[r2SCAN+rVV10] clean Si(111)-2×2 with adatoms, band of the wag of SiH2 bonded to C and Si (mixed with the rock of CH3 bonded to Si; Si-C stretch of CH3 bonded to Si; one mode per cell) at the reacting site after the step SiH3CH3(g) → SiH2CH3* + H* (at an adatom and the nearest rest atom (bare Si and bare Si)), cell area 1.5 nm² (remark: not checked against measurements; this method's intensities are noisy on Si and Ge, and weak ones by twofold or more; the product may have lower forms): infrared intensity (per cell, field normal to the surface) = 3.5 km/mol
[GGA-PBEsol] (101) surface of α-cristobalite SiO2 with 4.9 Q³ silanols/nm², band of the bend of OH bonded to Hf and Si (one mode per cell) at the reacting site before the step O-HfCl3* + H2O → O-HfCl2(OH)* + HCl (earlier: HfCl4 binds at O-H and loses Cl as HCl), cell area 1.6 nm² (remark: not checked against measurements; rough, from few k-points): infrared intensity (per cell, summed over both in-plane directions) = 120 km/mol